Simulation summary

AlP:Mg (F-43m, [Mg] = 1.5×10²¹ cm⁻³, 6.25% of the Al sublattice) (neutral dopants in a periodic supercell, undoped r2SCAN lattice parameters, without SOC) was studied in LAK on r2SCAN geometries (remark: not checked against measurements), where its doping-induced shift of the lowest VBM-derived level equals -0.503 eV, its Bloch spectral weight of the lowest level of the split VBM equals 10 %, its doping shift ΔE_v of the second-lowest-energy component of the split VB edge equals 0.129 eV and its spectral weight of the second-lowest VBM-derived level equals 89 %.
Within r2SCAN ΔSCF on r2SCAN+rVV10 geometries, an O atom (in C2H3O2; bonded to C, and to Ga of the surface; one of 2 alike) of the adsorbed product of the step OH* + AcOH → OAc* + H2O on hydroxylated β-Ga2O3(010), with 5.8 terminal OH and 5.8 bridging OH per nm² (coverage 0.73 per nm²) (remark: its lab check passed, but had no case like this; the product may have lower forms) is found to have an O 1s core-level binding energy (CLBE, from the surface's pre-adsorption vacuum level, aligned to one measured peak) of 537.04 eV, a ΔBE(O 1s) vs. the substrate peak of 1.30 eV, an O 1s initial-state shift vs. the substrate line of 0.41 eV and an O 1s XPS shift due to final-state effects, measured from the substrate's own peak of 0.89 eV.
A Zn atom (bonded to 4 O; 1.70 Å from the defect) at an O vacancy (charge +2; the missing O was bonded to 4 Zn; nearest metals Zn at 1.7 Å, Zn at 2.4 Å, Zn at 2.7 Å, Zn at 2.9 Å and In at 3.1 Å) in amorphous indium-zinc oxide (1:5 In:Zn) was studied in r2SCAN (remark: such values missed their lab check; a learned potential made the glass; includes a lasting rearrangement of the glass), where its ⁶⁷Zn quadrupolar coupling constant C_Q equals 41.8 MHz and its quadrupolar asymmetry parameter η_Q equals 0.75.
the reaction Al(C2H5)(dmap)* → Al(C2H5)* + dmap* on Al/Cu-terminated η2-CuAl(001) (axes b < c < a) (dmap: 1-dimethylamino-2-propoxide) was studied in optB88-vdW//rev-vdW-DF2 (remark: the same calculation in rev-vdW-DF2 missed its lab check; DFT didn't follow the whole path), where its E_TS − E_IS, with the adsorbed reactant as initial state equals 0.96 eV.